DFT results

(112̄0) CaCdPH surface [P6₃mc], thickness t = 4.2 Å by PET-MAD-S 1.6 (machine-learned potential) => surface energy 0.71 J/m2
La₃Pt₃P₂, (001)-oriented film, ~8 Å thick, indexed on the ordered crystal's axes by optB86b-vdW => density of states within about 0.2 eV of the Fermi level 0.665 states/eV per atom
NiCl₂ (nickel chloride) [P6₃mc], 2D form, 3 ML by LDA => ionization potential 6.29 eV
Ti2AgAl3 [R-3m] by optB86b-vdW (remark: doubtful) => largest spin moment on one atom 0.175 μB
ordered In₀.₂₅Ga₀.₇₅N [R3m], Cd_{In}, on 1 of 4 sublattice sites by MS1 (remark: doubtful: it includes the strain energy of another functional's geometry) => substitution energy 2.03 eV
Sr₂Ag₃GaAl₄ [P4̄m2], neutral Gaᵢ, 30-site supercell by HSE06 => density of states within about 0.4 eV of the Fermi level 0.342 states/eV per atom
Ba₂Ag₃Sn₅ [C222], Y_{Ba}, on 1 of 6 sublattice sites by PBEsol => substitution energy 1.34 eV
Li2TeCl6 [P-31m], sheet, 2 layers by r²SCAN+D3(BJ)-ATM => cleavage energy 0.16 J/m2
MgScPtAu [F4̄3m] by HSE12 => density of states within about 0.4 eV of the Fermi level 0.387 states/eV per atom
Gd2Mo3O12 [P-421m], V substituting for Mo (site 1 of 2), 1 in 6 by r2SCAN => calculated widest gap near the Fermi level 3.500 eV, calculated gap between filled and empty levels 0.000 eV
InSnBi [P3m1] by PBEsol => volume 27.8 Å³/atom
Zr₄RhGa [I422] by PBEsol => bulk modulus 130 GPa
Pd [R-3m], (0001) surface, 20.4 Å film by PET-OMat-S (machine-learned potential) => surface energy 1.20 J/m2 [experiment: Pd (fcc, Fm-3m): mean surface energy = 2.1 J/m²]
(110) Zr₂TiAu surface [P4/mmm], thickness t = 4.4 Å by EAM (force field) => surface energy 1.36 J/m2
La₈As₃PSe₄ [C2] by r2SCAN => density 6.043 g/cm³, mean distance to the nearest neighbour 3.027 Å, lattice constant a 8.682 Å, lattice constant b 17.34 Å, lattice constant c 7.517 Å, β of the conventional cell 125.2 °
Ni₂CuSn [Pmmm] by HSE06 => calculated band gap 0.00 eV
ZrV₄W [F4̄3m], neutral Va_{Zr}, 24-atom cell, chemical potentials of the pure elements by PET-MAD-S 1.6 (machine-learned potential) => formation energy 4.76 eV
(110) NbRhAl₂ surface [P4/mmm], thickness t = 4.1 Å by PBEsol => work function 4.34 eV
D019 Fe3Ga [P63/mmc], Ag substituting for Ga, 1 in 6 by r2SCAN => density of states within about 0.4 eV of the Fermi level 0.608 states/eV per atom, spin polarisation near the Fermi level -48.15 %, net spin moment of the cell 43.63 μB, largest spin moment on one atom 2.546 μB
(010) Au₃In₂Sn surface [P2₁/m], thickness t = 7.7 Å by HSE03 => work function 3.94 eV
RbO₂ (rubidium superoxide), (100)-oriented film, ~10 Å thick, outermost Rb replaced by K by PBEsol => density of states within about 0.2 eV of the Fermi level 1.989 states/eV per atom
Sc2HfP2 [P4/mbm], Cl substituting for P, 1 in 16 by r2SCAN => lattice constant a 7.027 Å, lattice constant c 3.621 Å, mean distance from the doped site to its 9 nearest neighbours 2.842 Å, change in volume per atom 0.248 %
YMnPdSi₂ [I4̄m2] by PBEsol+DMFT => largest lasting moment of a d shell in the paramagnet 1.444 μB, largest instantaneous moment of a d shell 2.353 μB, mass enhancement of the quasiparticles 2.152
MgSc₃Ni₂ [P4/mmm], Ca_{Mg}, 11.1% Ca substitution by SCAN+rVV10 => density of states within about 0.4 eV of the Fermi level 0.703 states/eV per atom
WV3Se8, neutral V vacancy (site 3 of 3) in a sheet, 36-atom cell by r2SCAN => work function 5.26 eV
MnCo₅Ge₃ [P6₃/mcm], Zn_{Co} (11-fold site), on 1 of 20 sublattice sites by r2SCAN (remark: not the ground state; doubtful: the cells may differ in a second way, such as a distortion that only some of them made, so their differences needn't come from the stated change) => density of states within about 0.4 eV of the Fermi level 0.660 states/eV per atom, spin polarisation near the Fermi level -35.85 %, net spin moment of the cell 32.4 μB
Sr3Bi2 [R-3c], neutral Bi vacancy, 30-atom cell by PBEsol (remark: doubtful: the moment doesn't fit the electron count, so bands are partly filled on this k-mesh) => net spin moment of the cell 0.559 μB, largest spin moment on one atom 0.023 μB
Al₂Se₃ (aluminum selenide) [Imm2], (110) surface, thickness t = 14.5 Å by TASK => electron affinity 3.22 eV
VNi₆Si [P4/mmm], neutral Ni_{Si}, 32-atom cell, chemical potentials of the pure elements by r2SCAN => formation energy 1.52 eV
Cs₂K₂ZnSb₂ [R3̄m], Te_{Sb}, on 1 of 8 sublattice sites by HSE06 => calculated widest gap near the Fermi level 1.082 eV, calculated gap between filled and empty levels 0.000 eV
Cr [Pm-3n], Mg substituting for Cr (12-fold site), 12.5% Mg by PBEsol => density of states within about 0.4 eV of the Fermi level 0.862 states/eV per atom
(101) Sc₄Zn surface [I4/mmm], thickness t = 6.4 Å by r2SCAN => density of states within about 0.2 eV of the Fermi level 1.581 states/eV per atom